Calculations on the HCOOH adsorbate on Ru(10-15) precovered with ethylcyclopentadienyl at an areal density of 1.8 nm⁻² (A = 1.69 nm²) with r2SCAN+rVV10//rev-vdW-DF2 (remark: the same calculation in rev-vdW-DF2 missed its lab check on clean surfaces; an adsorbed state may be short-lived; the clean surface's cell may differ in width) yield a weakening of adsorption relative to the clean surface (positive if weaker) of 0.04 eV.

With binary-encounter-Bethe (BEB) theory on G0W0 levels//ωB97X-D3(BJ), we obtain for gaseous SiF2BrI (name: bromodifluoroiodosilane) (remark: not checked against measurements) a total EI cross section (12 eV) of 0.426 Å², a total EI cross section (15 eV) of 2.20 Å², a total EI cross section (20 eV) of 5.16 Å², a total EI cross section (30 eV) of 9.38 Å², a total EI cross section (50 eV) of 12.6 Å² and a total EI cross section (70 eV) of 13.2 Å².

With HSE06 on r2SCAN geometries, we obtain for an H atom (of a hydroxyl; nearest O at 0.986 and 1.67 Å; its O has Zn at 2.00 Å (which has 4 O), Zn at 2.03 Å (4 O), Zn at 2.11 Å (4 O)) at interstitial H (charge -1; as a hydroxyl; nearest metals Zn at 2.4 Å, Zn at 2.5 Å, Zn at 2.5 Å, Ga at 2.5 Å and Zn at 2.9 Å) in amorphous In-Ga-Zn oxide (In:Ga:Zn = 1:1:2) (remark: such values missed their lab check, which had only other elements; a learned potential made the glass; it may ionize in a larger cell; metals trap two of the electrons, and in HSE06 such forms are almost never as stable as charge +1) a ²H quadrupole coupling constant C_Q of 0.224 MHz and an EFG asymmetry parameter η of 0.04.

With r2SCAN meta-GGA, we obtain for F on O's site next to Ge on Si's site in α-quartz SiO2 (P3221) (in its lowest form at each charge) (remark: not checked against measurements) an Ω_rel for q = -1 with EF at the valence-band maximum of 6.2 Å^3, a relaxation volume of the defect with charge -1, electron chemical potential at the CBM of -8.7 Å^3, a ∂E^f/∂ε_biax, (001) plane, tensile ε > 0, q = -1, EF = VBM of -32 meV/%, a rate of change of the formation energy with uniaxial-stress tensile strain along [100], q = -1, Fermi energy at the valence band edge, lowest value over orientations of -29 meV/% and a formation energy change per unit tensile strain under [100] uniaxial stress, highest value over orientations, q = -1, EF at the valence band maximum of 2 meV/%.

With binary-encounter-Bethe (BEB) theory on G0W0 levels//ωB97X-D3(BJ), we obtain for gaseous WO2Et2 (name: diethyldioxotungsten) (remark: not checked against measurements) a peak total electron-impact ionisation cross-section of 19.7 Å² and an electron energy at which the ionization cross section peaks of 78 eV.

With CCSD(T)//ωB97X-D3(BJ), we obtain for the gas-phase abstraction Zn(C2H5)2 + NH2 → Zn(CH3CH)(C2H5) + NH3 a H(products) − H(reactants) at 298 K of -47.6 kJ/mol.

With ωB97M-V/SMD//B3LYP-D4 with no outer waters, we obtain for the neutral complex [Ru(C2H4NO2)(OH)(H2O)3] in water (octahedral, singlet, ligand bound by 1 amine N and 1 carboxyl O; ligand, in any protonation state: glycinate) a Wiberg bond order of the Ru–N(amine) bond of 0.43, a Wiberg bond order between ruthenium and the coordinated carboxyl oxygen of 0.35, a bond order between ruthenium and coordinated OH⁻ from Wiberg analysis of 0.45, a lowest Ru–O(H2O) WBI of 0.22 and a max Wiberg BO for Ru–aqua bonds of 0.25.

Calculations on Al/Ru-terminated RuAl(110) with an adlayer of F atoms (A = 1.01 nm²) with RPBE//rev-vdW-DF2 (remark: not checked against measurements; at best metastable in rev-vdW-DF2) yield an average formation energy per adsorbate with respect to F2 gas, 11.8 adsorbates/nm² of -3.08 eV.